Simulation summary

[r2SCAN with semicore states] InGaZnO4 (amorphous, low density, 5.53 g/cm³), In atom (bonded to 5 O at 2.11 to 2.17 Å), quenched structure 4, no defects (remark: such values missed their lab check, which had only other elements; a learned potential made the glass): ¹¹⁵In C_Q = 204 MHz